DFT results

Formula	Space group	Case	Theory	Result
trigonal Bi2GeSb2Te7	No. 164	-	rVV10	wavenumber of the lowest-lying optical phonon at the Brillouin zone centre (negative if imaginary) 14.90 cm-1
TaCu2In	Fm-3m	-	DFT-PBEsol	B0 162 GPa
orthorhombic CrAl	No. 63	-	DFT-PBEsol	magnetic moment 0.31 Bohr magnetons per atom
Tl3SO4F	P-43m	on the lattice of Cs3SO4F	HSE06+BSE	n_BSE(589 nm) 2.004